Calculated properties

1. amorphous Si:H at 10 at.% H concentration (cell composition H<sub>12</sub>Si<sub>108</sub>), reaction Si-Si + HCl → Si-Cl + H-Si of one molecule with one Si-Si bond, at one 2.41 Å bond picked as typical, with the attacked Si bonded to 4 Si, and the leaving Si to 4 Si at angles of 90°, 107° and 118° to the bond, at the transition state: r2SCAN+rVV10 (remark: a learned potential made the glass; other bonds change too; the highest of 2 saddles) imaginary normal-mode frequency with the remainder of the glass matrix immobilized 633 cm-1, interatomic distance between the attacked and leaving silicon atoms 2.57 Å, d(Si–Cl) between the attacked atom and the Cl from the molecule 3.39 Å, interatomic distance between the reacting molecule's Cl and the migrating H 1.67 Å, distance between the leaving-group silicon and the transferring hydrogen 2.23 Å
2. a-Nb<sub>2</sub>O<sub>5</sub>, reaction Nb-O + NH3 → Nb-NH2 + H-O of one molecule with one Nb-O bond, at the saddle point, site: 1.86 Å Nb–O bond selected for low product energy, Nb coordinated by 5 O, leaving O by 2 Nb, angle to the bond 110°: r2SCAN+rVV10 (remark: a learned potential made the glass; other bonds change too; the attacked bond doesn't fully break) imaginary normal-mode frequency with the remainder of the glass matrix immobilized 1121 cm-1, internuclear distance r between the attacked niobium and the leaving oxygen 2.07 Å, d(Nb–N) between the attacked atom and the N from the molecule 2.34 Å, interatomic distance between the reacting molecule's N and the migrating H 1.27 Å, distance between the leaving-group oxygen and the transferring hydrogen 1.27 Å